Simulation summary

1. Ni monomer on W(100): r²SCAN+rVV10 (remark: the slab's magnetism may be an artefact) nearest-neighbor W distance at the lowest-energy site 2.49 Å, adsorption height at the most stable site, measured from the clean surface's topmost atom 1.00 Å, Bader charge at the preferred adsorption site -0.69 e, magnitude of the Hirshfeld atomic spin population N↑ − N↓ of the adatom at the minimum-energy site 0.02 μB
2. single Cu adatom on a 1-ML pseudomorphic W overlayer on Mo(110): r²SCAN+rVV10 (remark: the added element's arrangement is assumed) nearest-neighbor W distance at the saddle point of the minimum-barrier hop 2.48 Å, height h at the TS of the most favorable hop, above the top atom of the clean surface 2.04 Å, Bader partial charge at the lowest-barrier hop's transition state -0.16 e, magnitude of the adatom's Hirshfeld spin moment at the transition state of the lowest-barrier hop 0.00 μB